At the DFT-LDA level, Al3Cu3MoW [Pmm2] ([100] axis strained by +1.6%, remaining dimensions unchanged) shows a N(E) within ~0.2 eV of E_F of 0.523 states/eV per atom. According to PBE+D3(BJ), RbC8 [P6/mmm] has a N(E) within ~0.2 eV of E_F of 0.232 states/eV per atom. According to r2SCAN+rVV10, rocksalt GeC has a N(E) within ~0.2 eV of E_F of 0.383 states/eV per atom, an avg. Fermi velocity v_F of 7.117 10⁵ m/s and an energy per atom referenced to the P63/mmc structure of 394.8 meV/atom. At the r2SCAN meta-GGA level, Al8LaCa [Cmmm] shows a N(E) within ~0.2 eV of E_F of 0.422 states/eV per atom. According to r2SCAN meta-GGA, rocksalt YSb [Fm-3m] (at a pressure of 3 GPa) has a N(E) within ~0.2 eV of E_F of 0.115 states/eV per atom. At the DFT (PBEsol) level, InCuSn2 [P-6m2] (on the lattice of AuCuSn2) shows a N(E) within ~0.2 eV of E_F of 0.366 states/eV per atom. At the DFT (PBE) level, MoCrN2 [P-3m1] (remark: doubtful) shows a N(E) within ~0.2 eV of E_F of 0.681 states/eV per atom, an avg. Fermi velocity v_F of 4.368 10⁵ m/s, a shear modulus (VRH average) of 229.9 GPa, a polycrystalline Young's modulus (Hill) of 564.8 GPa, an elastic constant C11 of 586.2 GPa and an elastic constant C12 of 182.8 GPa. At the DFT (PBE) level, Pt2Fe3Re3 [Amm2] shows a N(E) within ~0.2 eV of E_F of 0.818 states/eV per atom, a spin polarisation in the vicinity of the Fermi level of 39.86 % and a largest local spin magnetic moment μ_spin of 1.832 μ_B. According to DFT-LDA, TiSe2 [Fm-3m] (at a pressure of 2 GPa) has a N(E) within ~0.2 eV of E_F of 1.106 states/eV per atom, an avg. Fermi velocity v_F of 2.435 10⁵ m/s, a spin polarisation in the vicinity of the Fermi level of 62.22 % and a largest local spin magnetic moment μ_spin of 0.285 μ_B. At the DFT (PBEsol) level, δ-SnAu (ε_[11-20] = +1%, uniaxial) shows a N(E) within ~0.2 eV of E_F of 0.323 states/eV per atom, an avg. Fermi velocity v_F of 11.37 10⁵ m/s, a strain energy of 0.077 meV/atom and an applied uniaxial stress (σ > 0 for tension) of 0.265 GPa. At the DFT (PBEsol) level, Li2TaO2 [P-3m1] (+4.5% shear strain between [010] and [100]) (remark: doubtful) shows a N(E) within ~0.2 eV of E_F of 0.147 states/eV per atom. According to DFT (PBEsol), Sn2CuAgNi4 [Pm] (shear strain of +4.5% between the [001] and [010] directions) has a N(E) within ~0.2 eV of E_F of 0.604 states/eV per atom, a strain energy of 4.215 meV/atom and a shear stress σ_s of 2.155 GPa. At the DFT (PBEsol) level, gamma-ZrH [P42/mmc] shows a N(E) within ~0.2 eV of E_F of 0.530 states/eV per atom and an avg. Fermi velocity v_F of 3.633 10⁵ m/s. According to DFT (PBEsol), AlZnPd [F-43m] has a N(E) within ~0.2 eV of E_F of 0.404 states/eV per atom, an avg. Fermi velocity v_F of 10.31 10⁵ m/s, a shear modulus (VRH average) of 13.00 GPa, a polycrystalline Young's modulus (Hill) of 37.57 GPa, an elastic constant C11 of 127.9 GPa and an elastic constant C12 of 104.7 GPa. At the rSCAN level, BaSi [Cmcm] shows a N(E) within ~0.2 eV of E_F of 0.252 states/eV per atom. At the DFT-LDA level, VTi4CN4 [R3m] (+1.5% biaxial strain parallel to (0001), zero out-of-plane strain) shows a N(E) within ~0.2 eV of E_F of 0.450 states/eV per atom, a strain energy of 9.504 meV/atom and an average in-plane stress (σ_xx + σ_yy)/2 (tensile > 0) of 10.81 GPa. At the LAK level, TaVCSn [Pmm2] (in the unit cell of GeVCSn) shows a N(E) within ~0.2 eV of E_F of 0.684 states/eV per atom and an avg. Fermi velocity v_F of 1.924 10⁵ m/s. According to PW91, WNb2TaC4 [Pmm2] has a N(E) within ~0.2 eV of E_F of 0.627 states/eV per atom. According to LAK, InSbSe3 [R3m] (at 8 GPa) has a N(E) within ~0.2 eV of E_F of 0.316 states/eV per atom. According to r2SCAN meta-GGA, Pd2BaAs2 [P4/mmm] has a N(E) within ~0.2 eV of E_F of 0.349 states/eV per atom. According to r2SCAN+rVV10, Co2IrTa [P4/mmm] has a N(E) within ~0.2 eV of E_F of 0.616 states/eV per atom and an avg. Fermi velocity v_F of 3.510 10⁵ m/s. At the r2SCAN meta-GGA level, Al2CuNi [P4mm] shows a N(E) within ~0.2 eV of E_F of 0.303 states/eV per atom and an avg. Fermi velocity v_F of 6.917 10⁵ m/s. At the DFT (PBEsol) level, SbVO4 [Cmmm] (in the unit cell of SbNbO4) shows a N(E) within ~0.2 eV of E_F of 0.624 states/eV per atom and a spin polarisation in the vicinity of the Fermi level of 67.68 %. According to DFT-LDA, NiSi [Pmmn] has a N(E) within ~0.2 eV of E_F of 0.272 states/eV per atom and an avg. Fermi velocity v_F of 5.907 10⁵ m/s.